rev-vdW-DF2 predicts that a bilayer of ZrSSe (S-Zr-Se from the bottom) on GaSe midway between AbbA BaC and AbbA CbA stacking (sites lettered from the bottom, anions in capitals, strained to a common lattice) (remark: not checked against measurements; sensitive to the choice of valence shells) has a stacking energy relative to AbbA BaC of 5.58 meV per unit cell and a vertical distance between the nearest atomic planes of adjacent layers of 3.193 angstrom.